First-principles data

## La6AgIn [I4/mmm]
DFT (r2SCAN) results
mean Bader basin volume (La): 32.4 Å³
mean Bader basin volume (Ag): 32.8 Å³
mean Bader basin volume (In): 34.2 Å³

## BaMnS2 [P4/nmm]
r2SCAN+rVV10 shifted to the HSE06 gap results
refractive index at long wavelengths: 2.41
electronic permittivity: 5.82
refractive index at 589 nm: 2.63
birefringence at long wavelengths: 0.094
birefringence at 589 nm: 0.166
onset of direct absorption at 1 per μm: 2.45 eV

## Bi3GaO6 [P2_1/c]
DFT (r2SCAN) results
electrons per atom (filled shells, Ga 4p): 0.8
band centre from the valence band top (filled shells, Ga 4p): -4.10 eV
electrons per atom (filled shells, O 2p): 5.0
band centre from the valence band top (filled shells, O 2p): -2.73 eV

## K2Cd2TeO6 [C2/m]
DFT (r2SCAN) results
electron mass (at 2° from the normal to the ab plane): 0.55 m_e
electron mass (across that direction): 0.35 m_e

## rocksalt AgF
DFT (r2SCAN) results
mean Bader basin volume (Ag): 18.0 Å³
mean Bader basin volume (F): 11.8 Å³

## LaRhAs [P-6m2]
DFT (r2SCAN) results
plasma frequency: 4.26 eV
rms Fermi velocity: 4.86 ×10⁵ m/s
resistivity times mean free path: 14.0 ×10⁻¹⁶ Ω m²
lowest plasma frequency: 2.22 eV
highest plasma frequency: 4.98 eV
resistivity times mean free path along best axis: 10.8 ×10⁻¹⁶ Ω m²

## CeGdSi2I2 [P3m1]
r2SCAN+rVV10 results
formation energy: -1.17 eV/atom

## Ba5LaSe6 [C2/m]
r2SCAN+rVV10 results
band centre from the Fermi level (filled shells, Se 4p): -3.66 eV

## KCr(PO4)F [Pna2_1]
r2SCAN+U results
elastic constant (C44): 56.7 GPa
elastic constant (C55): 57.3 GPa
elastic constant (C66): 44.7 GPa

## Cs3Ca2I7 [I4/mmm]
hybrid DFT (HSE06) results
computed band gap: 4.74 eV

## Nb12NiGa3 [Pmmm]
DFT (r2SCAN) results
states at the Fermi level: 1.14 per eV per atom

## YbPdF6 [R-3]
DFT (r2SCAN) results
field gradient Vzz (F): 17.2 ×10²¹ V/m²
field gradient's asymmetry (F): 0.13